Compound  Space group  Functional  Density [g/cm3]  Cohesive energy of the solid [eV atom⁻¹]
orthorhombic Cu2GaSe2I  Cmc21, No. 36  r²SCAN+rVV10  5.77  3.44